DFT results

formula	symmetry	case	measured	method	result
tetragonal ordered ZnTe0.5Se0.5	P-4m2	-	-	DFT (r2SCAN)	magnetic moment 0.0 μ_B/atom
AgCu2SbTe4	I-42m	(102) surface	-	r²SCAN+rVV10	surface energy per unit area 0.4 J m⁻²
tetragonal germanium disulphide	I-42d	-	GeS2 (phase not stated): cohesive energy 3.63 eV per atom (heats of formation)	diffusion Monte Carlo on cohesion (with LDA's fixed nodes)	DMC cohesive energy 3.70 eV atom⁻¹
monoclinic SrLaMnSbO6	Pc	-	-	hybrid DFT (HSE06)	calculated energy gap 3.2 eV
cubic sodium hydride	Fm-3m	-	-	the relaxation of a second structure type (r²SCAN+rVV10)	DFT energy gap shift ΔEg on adopting the sphalerite (B3) structure -0.38 eV; volume change on transformation to the zinc-blende structure 27.2 %
tetragonal Rb3ZnH5	I4/mcm	-	-	DFT (r2SCAN)	formation energy per atom -0.3 eV atom⁻¹
Cu5MgO8	I-4m2	-	-	PBEsol+DMFT at 600 K	percentage of magnetic-ion-derived states at the poorer edge of the DMFT gap Eg, reported as 0 if Eg is zero or set by a wide band 26 %
MgAl2SiN4	Pmn21	-	-	derived from diffusion Monte Carlo on cohesion (with LDA's fixed nodes) and from the RPA on formation and cohesion (on r²SCAN's orbitals)	RPA underbinding in the cohesive energy 0.21 eV atom⁻¹
CoZn3	P63/mmc	(11-20) surface	-	DFT (r2SCAN)	surface energy per unit area 1.2 J m⁻²
orthorhombic Zr2Ge	Pnma	-	-	DFT (r2SCAN)	bulk modulus B0 119 GPa
monoclinic BaSrAl4O8	P2_1	-	-	DFT (r2SCAN)	shear elastic modulus 46 GPa; Young's modulus of elasticity 116 GPa
alpha-NaFeO2	R-3m	transition: Néel	Néel temperature 11 K (α)	HSE06 fit to orders, Monte Carlo	T_N (HSE06, fit to magnetic configurations) 62 K